Simulation summary

[RPBE] Al-site Mg in the Σ5 (310)/[001] symmetric tilt GB of RuAl with the CsCl structure, 1.18 solute atoms per nm² (remark: not checked against measurements): segregation energy from the same sort of site in bulk RuAl (negative if bound) (most stable site) = -0.98 eV